With HSE06, we obtain for the (11-20) facet of Sc4PtNi2Au (No. 166) (9.1 Å film) a work function of 3.44 eV.